Simulation summary

polar orthorhombic (space group No. 29) ZrO₂ with Ge on 6.25% of cation sites, the dopants arranged to fill adjacent cation planes normal to c in turn, stress-free, Zr30Ge2O64 cell, uniform polarization reversal through the tetragonal structure
functional: DFT-PBEsol
remark: not checked against measurements
switching barrier E_b: 8.1 meV per formula unit
energy of the switched state relative to the initial state, with the dopant sites unchanged: 0.0 meV per formula unit
½ΔP on switching, c-axis component: 44.7 μC/cm2

surface reaction Zn(C₂H₅)₂F_ads → Zn(C₂H₅)₂_ads + F_ads on single-crystal Ir(111)
functional: harmonic transition-state theory on rev-vdW-DF2
remark: this method missed its lab check on barriers; only an estimate, as no saddle converged; a reactant or product has no intact minimum
log10 of the reverse rate constant in s⁻¹ at 300 °C, per site at unit coverages: 8.0

perovskite-type SrTiO₃ with 1 Ti atom and 2 O atoms removed from a cell of 8 formula units, lowest arrangement found, stress-free, space group P1, pseudocubic axes a ≤ b ≤ c
functional: r²SCAN+rVV10
remark: not checked against measurements; omits the quantum motion that keeps real SrTiO3 non-polar; includes local shifts around the defects
mean polar displacement Δ_Ti along a: 0.042 angstrom
average polar shift of Ti in the b direction: 0.061 angstrom
average Ti polar off-centering along c: 0.032 angstrom

α-cristobalite SiO2(101) with 2.4 OSiMe3 and 2.4 OH per nm², band of the rock of CH3 bonded to Si (mixed with the bend of OH bonded to Si; antisymmetric Si-C stretch of CH3 bonded to Si; the highest in wavenumber of 3 such; 14 modes per cell), 1.6 nm² cell
functional: rev-vdW-DF2
remark: not checked against measurements; one of several forms of this termination
absolute IR intensity A per cell (E-field perpendicular to the surface): 280 km/mol

C on N's site in a stack of orthorhombic Hf0.5Zr0.5O2 between TiN(111) electrodes with 5.6 more O per nm², 1.1 Å inside the electrode from interface 1, at a site bonded to 6 Ti, 6.3×10¹³ per cm²
functional: DFT-HSE06
remark: one site in one model; run without spin
Bader partial charge of C: -2.10 e

RhSi in #62, O in an interstitial position
functional: r²SCAN + defect scattering theory
remark: not checked against measurements; only the initial slope, as a whole at.% may add far less
direction-averaged residual resistivity per atomic percent in the dilute limit: 156 μΩ cm per at.%
a-axis residual resistivity per atomic percent in the dilute limit: 310 μΩ cm per at.%
dilute-limit defect resistivity per at.% for current along b: 37.4 μΩ cm per at.%
Δρ_0,c per at.% in the dilute limit: 120 μΩ cm per at.%

surface reaction CH₃C(C)CCH_ads → CH₃CC_ads + CHC_ads over Ru(0001)
functional: harmonic transition-state theory on r²SCAN+rVV10//rev-vdW-DF2
remark: the same calculation in rev-vdW-DF2 missed its lab check on barriers
log10 of the forward rate coefficient in s⁻¹ at 200 °C: 0.6
log10 of the forward rate coefficient in s⁻¹ at 300 °C: 2.9
log10 of the forward rate coefficient in s⁻¹ at 400 °C: 4.5
log10 of the reverse rate constant in s⁻¹ at 300 °C, per site at unit coverages: 1.2

gaseous GaH3(CO)⁺, doublet, cation of: carbonyltrihydridogallium
functional: ωB97X-D3(BJ)
maximum Hirshfeld spin population on a single H atom: 0.32
Hirshfeld spin on the bound CO: 0.02

the gas-phase dissociative electron attachment e⁻ + HfH2Cl → HfH2⁻ + Cl
functional: r²SCAN-D4//ωB97X-D3(BJ)
remark: not checked against measurements
0 K thermochemical threshold energy: 4.92 eV

m-ZrO₂ (space group P21/c) with uncompensated oxygen vacancies at 3.12% of oxygen sites, clamped to the polar phase's (001) plane at -2% biaxial strain, in its own lowest orientation, Zr32O62 cell
functional: DFT-PBEsol
remark: not checked against measurements
shortest pseudocubic lattice parameter: 4.951 angstrom
length of the middle pseudocubic axis: 5.149 angstrom
longest edge of the pseudocubic cell: 5.359 angstrom

(110) facet of α-PdCl₂, reaction Pd* + TMEDA(g) → Pd(TMEDA)* (TMEDA = tetramethylethylenediamine) at a top Pd atom (originally bonded to 4 Cl), 1.55 nm² cell
functional: r²SCAN+rVV10
remark: not checked against measurements
ligand uptake energy (negative = exothermic): -1.53 eV

the reaction Ni(CO)4* → Ni(CO)3* + CO* on Ni/Si-terminated NiSi(111) precovered with 2.6 H per nm², 1.16 nm² cell
functional: RPBE//rev-vdW-DF2
remark: only an estimate, as no saddle converged; the clean surface's value is doubtful
change in transition-state energy from the clean surface, with both energies relative to the gas: -0.16 eV

SiCl₃CH₃ adsorbed on the Ni(111) surface
functional: r²SCAN+rVV10//rev-vdW-DF2
remark: the same calculation in rev-vdW-DF2 missed its lab check on binding energies
harmonic Gibbs free energy of adsorption at 10 Pa and 200 °C: 0.58 eV
harmonic Gibbs free energy of adsorption at 10 Pa and 300 °C: 0.81 eV
harmonic Gibbs free energy of adsorption at 10 Pa and 400 °C: 1.05 eV

amorphous In-Ga-Zn oxide (In:Ga:Zn = 2:1:1), O atom (bonded to 1 In and 2 Ga; 3.85 Å from the defect) at an O vacancy holding two H (charge +2; as one H on metal and a hydroxyl; the missing O was bonded to 1 In, 1 Ga and 1 Zn; nearest metals Ga at 1.8 Å, Zn at 2.1 Å, In at 2.1 Å, Ga at 3.0 Å and Zn at 3.6 Å)
functional: DFT-r2SCAN
remark: not checked against measurements; a learned potential made the glass; includes a lasting rearrangement of the glass; without the cell's charged background, about 0.2 eV higher per unit of positive charge; with the core hole its sign may differ
O 1s binding energy shift without final-state effects, relative to the O average in the defect-free film: -0.05 eV
initial-state contribution to the O 1s binding energy shift, referenced to the same atom with no defect present: -0.29 eV

R-type MoS₂ homobilayer with AbA BcB stacking, at -4% biaxial strain, sites lettered from the bottom, anions in capitals
functional: optB86b-vdW
remark: not checked against measurements; sensitive to the choice of valence shells
interlayer distance between facing atomic planes: 3.104 angstrom

gas-phase ion-pair formation e⁻ + C5Me5H → C9H13⁺ (SMILES CC1=C(C)C(C)=C(C)[CH]1) + CH3⁻ + e⁻, parent molecule: pentamethylcyclopentadiene
functional: r²SCAN-D4//ωB97X-D3(BJ)
remark: not checked against measurements; a ground state's spin is unsure
0 K thermochemical threshold energy: 9.54 eV